DFT results

compound	space group	case	functional	remark	result	measured
tetragonal Ni$_2$Ag$_3$	I4/mmm	-	DFT-LDA	-	mean density of states in a window of roughly ±0.2 eV centred on E$_F$ 0.902 states/eV per atom; spin polarization around the Fermi energy -57.59 %; largest local spin magnetic moment μ$_{spin}$ 0.482 Bohr magnetons	-
monoclinic Ni$_2$AuAl$_5$	P2	-	GGA-PBEsol	-	mean density of states in a window of roughly ±0.2 eV centred on E$_F$ 0.314 states/eV per atom	-
L12 AgCu$_3$	Pm$\bar{3}$m	with the lattice vectors of PdCu$_3$	OFR2	doubtful: the k-mesh, or the interpolation on it, may be too coarse	mean density of states in a window of roughly ±0.2 eV centred on E$_F$ 0.324 states/eV per atom; mean Fermi velocity ⟨v$_F$⟩ 8.907 10⁵ m/s	-
Cr5W2	I4/mmm	-	revTPSS	-	mean density of states in a window of roughly ±0.2 eV centred on E$_F$ 0.689 states/eV per atom	-
MnFe3PtNi3	Cm	+2.4% shear strain between [010] and [001]	HSE	not the ground state	mean density of states in a window of roughly ±0.2 eV centred on E$_F$ 0.364 states/eV per atom; spin polarization around the Fermi energy -47.10 %; largest local spin magnetic moment μ$_{spin}$ 3.872 Bohr magnetons	-
MnTe2	P63mc	-	optB86b-vdW+SOC	-	mean density of states in a window of roughly ±0.2 eV centred on E$_F$ 0.653 states/eV per atom; largest local spin magnetic moment μ$_{spin}$ 3.221 Bohr magnetons; largest single-atom μ$_{orb}$ (magnitude) 0.081 Bohr magnetons	MnTe2 (cubic, Pa-3): ordered moment = 5 μB (for Mn, 4.2 K)
monoclinic HfZrSTeSe$_2$	Pm	(100) biaxial strain, ε = -2.25%	DFT-LDA	-	mean density of states in a window of roughly ±0.2 eV centred on E$_F$ 0.168 states/eV per atom	-
tetragonal NbTiMoCo	P4mm	-	DFT-LDA	-	mean density of states in a window of roughly ±0.2 eV centred on E$_F$ 0.843 states/eV per atom; mean Fermi velocity ⟨v$_F$⟩ 2.491 10⁵ m/s	-
monoclinic In$_3$AlN$_2$As$_2$	Cm	-	GGA-PBEsol	-	mean density of states in a window of roughly ±0.2 eV centred on E$_F$ 0.149 states/eV per atom	-
Au3TaTe4	P-42m	+1% biaxial strain in the (001) plane	GGA-PBEsol	-	mean density of states in a window of roughly ±0.2 eV centred on E$_F$ 0.122 states/eV per atom; E$_{strain}$ 0.928 meV per atom; mean in-plane normal stress in the tension-positive convention 0.538 GPa	-
hexagonal WTiS$_2$Se$_2$	P$\bar{6}$m2	(0001) biaxial strain, ε = -1.2%	optB88-vdW	doubtful: the average over energy may be far from the value at the Fermi level itself, and can even change the other way	mean density of states in a window of roughly ±0.2 eV centred on E$_F$ 0.368 states/eV per atom	-
rhombohedral CrTi$_2$HfN$_4$	R3m	at 8 GPa	r²SCAN	-	mean density of states in a window of roughly ±0.2 eV centred on E$_F$ 0.295 states/eV per atom; spin polarization around the Fermi energy -16.43 %; largest local spin magnetic moment μ$_{spin}$ 2.550 Bohr magnetons	-
trigonal CoAu$_5$In$_2$Bi$_2$	P3m1	at 1 GPa	r²SCAN	doubtful	mean density of states in a window of roughly ±0.2 eV centred on E$_F$ 0.419 states/eV per atom	-
orthorhombic FeCo$_2$Ni$_5$	Cmmm	-	HISS	-	mean density of states in a window of roughly ±0.2 eV centred on E$_F$ 0.280 states/eV per atom; spin polarization around the Fermi energy -29.57 %; largest local spin magnetic moment μ$_{spin}$ 3.328 Bohr magnetons	-
PtCu	P213	-	GGA-PBEsol	-	mean density of states in a window of roughly ±0.2 eV centred on E$_F$ 0.782 states/eV per atom; G$_H$ 4.23 GPa; VRH-averaged elastic modulus E 12.61 GPa; elastic stiffness coefficient c$_{11}$ 217.0 GPa; elastic stiffness coefficient c$_{12}$ 215.0 GPa; elastic stiffness coefficient c$_{44}$ 9.74 GPa	-
Sc4CoAu2Ga	R-3m	-	DFT-LDA	-	mean density of states in a window of roughly ±0.2 eV centred on E$_F$ 0.682 states/eV per atom	-
hexagonal CuMnS$_2$	P6$_3$/mmc	with the lattice vectors of CuCoS$_2$	GGA-PBEsol	-	mean density of states in a window of roughly ±0.2 eV centred on E$_F$ 0.334 states/eV per atom; spin polarization around the Fermi energy -87.81 %; largest local spin magnetic moment μ$_{spin}$ 1.959 Bohr magnetons	-
hexagonal ScAuIn	P$\bar{6}$2m	-	HSE12s	-	mean density of states in a window of roughly ±0.2 eV centred on E$_F$ 0.204 states/eV per atom	-
FeCo5Li2	I4/mmm	-0.8% uniaxial strain along [100]	GGA-PBEsol	-	mean density of states in a window of roughly ±0.2 eV centred on E$_F$ 0.956 states/eV per atom; spin polarization around the Fermi energy -63.32 %; largest local spin magnetic moment μ$_{spin}$ 2.489 Bohr magnetons; E$_{strain}$ 0.321 meV per atom; uniaxial stress σ (positive in tension) -1.367 GPa	-
trigonal Ge$_4$SiC	P3m1	-	GFN1-xTB (tight binding)	-	mean density of states in a window of roughly ±0.2 eV centred on E$_F$ 0.124 states/eV per atom	-
Ni3In2Te2	C2/m	-	r2SCAN+rVV10	-	mean density of states in a window of roughly ±0.2 eV centred on E$_F$ 0.448 states/eV per atom	-
Nb3ZnIn2	P4/mmm	-	HSE	doubtful	mean density of states in a window of roughly ±0.2 eV centred on E$_F$ 0.325 states/eV per atom	-
tetragonal Pt$_4$Au$_3$Sn	I4/mmm	-	r²SCAN	-	mean density of states in a window of roughly ±0.2 eV centred on E$_F$ 0.350 states/eV per atom	-
Pt3GeS4	Pmm2	-	HSE	-	mean density of states in a window of roughly ±0.2 eV centred on E$_F$ 0.418 states/eV per atom	-
tetragonal BaAu$_4$Bi$_4$	I4/m	-	r²SCAN	doubtful	mean density of states in a window of roughly ±0.2 eV centred on E$_F$ 0.378 states/eV per atom	-
orthorhombic TiV$_2$W	Immm	-	GGA-PBEsol	-	mean density of states in a window of roughly ±0.2 eV centred on E$_F$ 1.353 states/eV per atom; mean Fermi velocity ⟨v$_F$⟩ 3.188 10⁵ m/s	-
tetragonal Ag$_8$Pb	I4/mmm	-	DFT-LDA	doubtful	mean density of states in a window of roughly ±0.2 eV centred on E$_F$ 0.227 states/eV per atom	-
rhombohedral Na$_2$RuBr$_6$	R$\bar{3}$	with the lattice vectors of Ag$_2$RuBr$_6$	PBEsol+SOC	-	mean density of states in a window of roughly ±0.2 eV centred on E$_F$ 0.536 states/eV per atom; largest local spin magnetic moment μ$_{spin}$ 1.304 Bohr magnetons; largest single-atom μ$_{orb}$ (magnitude) 0.236 Bohr magnetons	-
Zr4TiMg5	P4/mmm	-	WC	-	mean density of states in a window of roughly ±0.2 eV centred on E$_F$ 0.709 states/eV per atom	-
tetragonal Li$_3$In	I4/mmm	-	HSE	-	mean density of states in a window of roughly ±0.2 eV centred on E$_F$ 0.348 states/eV per atom; mean Fermi velocity ⟨v$_F$⟩ 9.750 10⁵ m/s; G$_H$ 14.86 GPa; VRH-averaged elastic modulus E 37.30 GPa; Poisson's ratio ν$_H$ in the Hill approximation 0.255; longitudinal wave velocity of the polycrystalline aggregate 3.833 km/s	-
ZrPdSi	P-62m	-	WC	-	mean density of states in a window of roughly ±0.2 eV centred on E$_F$ 0.431 states/eV per atom	-
hexagonal PdSe	P6$_3$/mmc	-	HSE	-	mean density of states in a window of roughly ±0.2 eV centred on E$_F$ 0.391 states/eV per atom	-